crystal  symmetry  case  functional  remark  result
CdCa3F8  No. 221  -  r2SCAN meta-GGA  -  V/N 13.3 A^3/atom
Sc4Sb2AsTe  No. 65  -  r2SCAN meta-GGA  without LO-TO splitting  maximum zone-center phonon frequency (no LO-TO splitting) 255 1/cm
Hf4ZnGeC2  P-6m2  -  PET-OMAD-S (machine-learned potential)  -  elastic tensor component C44 75.81 GPa; polycrystalline Poisson's ratio ν (Hill average) 0.256; longitudinal sound speed in the polycrystalline material 4.584 km s⁻¹; transverse wave speed c_T in a polycrystalline solid 2.625 km s⁻¹; Debye temperature Θ_D from the average sound velocity 346.7 K
Pd3NbTa  No. 63  in the unit cell of TaNbAu3  PET-OMAD-S (machine-learned potential)  -  frequency of the lowest Γ-point optical mode (negative values denote imaginary frequencies) 59.06 1/cm
Hf2N2Se  No. 194  +1.5% (0001) biaxial strain, out-of-plane dimension fixed  HSE06 hybrid DFT  without LO-TO splitting  maximum zone-center phonon frequency (no LO-TO splitting) 662 1/cm
Ir2TiY  No. 123  -  SCAN+rVV10  -  V/N 16.8 A^3/atom
MgSr3O  No. 221  -  MS0  -  formation enthalpy -1.10 eV per atom
Hg3MgS2Te2  No. 38  -  r2SCAN meta-GGA  -  frequency of the lowest Γ-point optical mode (negative values denote imaginary frequencies) 11.99 1/cm